Calculations on a Ga atom (bonded to 4 O; 3.81 Å from the defect) at an O vacancy (charge 0; the missing O was bonded to 3 Ga; nearest metals Ga at 1.5 Å, Ga at 1.8 Å, Ga at 2.4 Å, Zn at 3.2 Å and Ga at 3.5 Å) in Ga-Zn-O in the amorphous phase (Ga:Zn at. ratio 5:1) with DFT (r2SCAN) (remark: such values missed their lab check; a learned potential made the glass) yield a quadrupole coupling C_Q of ⁷¹Ga of -19.4 MHz and a field-gradient asymmetry η of 0.13. Calculations on a Ga atom (bonded to 5 O; to 4 O without the defect; 3.76 Å from the defect) at an O vacancy (charge 0; the missing O was bonded to 3 Ga; nearest metals Ga at 1.4 Å, Ga at 1.7 Å, Ga at 2.1 Å, Ga at 3.1 Å and Ga at 3.6 Å) in In-Ga-O in the amorphous phase (In:Ga at. ratio 1:5) with LAK on r2SCAN geometries (remark: such values missed their lab check; a learned potential made the glass) yield a quadrupole coupling C_Q of ⁷¹Ga of -16.4 MHz. With HSE06 on r2SCAN geometries, we obtain for a Ga atom (bonded to 4 O; 2.94 Å from the defect) at an O vacancy (charge 0; the missing O was bonded to 2 Ga and 1 Zn; nearest metals Ga at 1.5 Å, Ga at 1.5 Å, Zn at 2.3 Å, Ga at 2.9 Å and Ga at 3.3 Å) in Ga-Zn-O in the amorphous phase (Ga:Zn at. ratio 2:1) (remark: such values missed their lab check; a learned potential made the glass; the sign means little, as η is near 1) a quadrupole coupling C_Q of ⁷¹Ga of -18.4 MHz.